DFT results

At the r2SCAN+rVV10 level, LiAs5O12 [Pm] shows a ρ of 4.97 g cm⁻³, an energy above the convex hull of competing phases of 23 meV atom⁻¹ and a cohesive energy per atom of 4.23 eV/atom.
At the r2SCAN+rVV10 level, TlZr2Se4 [Cmcm] shows a weighted surface energy of the Wulff shape of 0.55 J m-2, a largest {hkl} Wulff area fraction of 23 %, a Wulff shape flatness of 1.08, an elongation of the Wulff shape of 1.1, a sphericity of the equilibrium crystal shape of 0.93 and a nanoparticle formation energy (size 5 nm) of -1.185 eV/atom.
At the HSE06 level, wadeite-type K2TiSi3O9 shows a theoretical electronic band gap of 5.20 eV.
According to r2SCAN, Au5Ga6Al6Si [Cm] has a shear modulus of elasticity of 32 GPa and a modulus of elasticity in tension of 87 GPa.
According to r2SCAN, BaLa3Ru7IrB8 [P-1] has an E_surf for the lowest-energy termination of the most easily formed face of 0.40 J m-2 and a work function of the most stable termination of the lowest-energy surface of 1.99 eV.
According to r2SCAN+rVV10, Rb3LuF6 [Ia-3] has a net spin moment of 0.00 μ_B/atom.
Measurements on CuReO4 (phase not stated) find a density of 5.7 g/cm³. According to r2SCAN+U+rVV10, CuReO4 [P-3] has a ρ of 5.12 g cm⁻³ and an energy above the convex hull of competing phases of 80 meV atom⁻¹.
According to r2SCAN+U, the (10-14) surface plane of MgMnO2 [R-3m] has a surface energy σ of 0.91 J m-2.
According to r2SCAN, La15TcO16Se4S8 [Pmm2] has a formation energy of -2.98 eV/atom.
At the r2SCAN level, the (001) surface plane of Ba12Sr4Ca7Mo8O45(BO3) [P1] shows a surface energy σ of 0.82 J m-2.
According to r2SCAN, the (10-14) surface plane of HfTaC2 [R-3m] (remark: on (10−14), next to C, Hf and Ta, at a higher saddle than the lowest, with the bond at 1.49 Å) has a r2SCAN transition-state energy for N2 dissociation of 2.540 eV.
At the r2SCAN level, the (01-12) surface of Sc2HfN3 [P-3m1] shows a surface energy σ of 1.52 J m-2.
According to r2SCAN+U, CaMo2O4 [Fd-3m] has a ρ of 5.15 g cm⁻³ and an energy above the convex hull of competing phases of 34 meV atom⁻¹.
At the r2SCAN level, the (211) surface plane of TaWB2 [C2/m] (remark: on (211), next to B, Ta and W) shows a r2SCAN dissociative adsorption energy of N2 (adjacent fragments) of -1.72 eV.
At the r2SCAN level, KMo2O4 [P-1] shows a ρ of 5.08 g cm⁻³, an energy above the convex hull of competing phases of 32 meV atom⁻¹ and a cohesive energy per atom of 5.40 eV/atom.
At the r2SCAN level, the (10-12) surface plane of GaZr4N3 [P63/mmc] shows a work function of 3.05 eV.
At the HSE06 level, PdP4F12 [I-43m] shows a theoretical smallest direct band-gap energy Eg,dir of 5.99 eV.
At the r2SCAN level, Mn6Ga2Al5Sn [P4/nmm] shows a cell volume per atom of 15.3 Å^3/atom.
At the r2SCAN level, the (210) surface plane of MgBeSe2 [Pna21] shows a surface energy σ of 0.45 J m-2.
According to BEEF-vdW, LiZrPd [P4/nmm] has a cell volume per atom of 17.9 Å^3/atom.
According to r2SCANh, Li2FeAlO4 [C2221] has a theoretical electronic band gap of 4.20 eV.
At the r2SCAN level, Bi2ZnS4 [Fd-3m] shows an incompressibility of 67 GPa.
At the r2SCAN level, CuAl5O9 [P321] shows a ρ of 4.38 g cm⁻³, an energy above the convex hull of competing phases of 26 meV atom⁻¹ and a cohesive energy per atom of 6.00 eV/atom.
According to r2SCAN, CsOH (cesium hydroxide) [Cmc21] has a shear modulus of elasticity of 11 GPa and a modulus of elasticity in tension of 28 GPa.